Calculated properties

According to RPBE, tungsten diffusing through bulk iridium (remark: the same calculation in r2SCAN missed its lab check) has an E<sub>m</sub> of the substitutional W–Ir vacancy pair of 3.08 eV.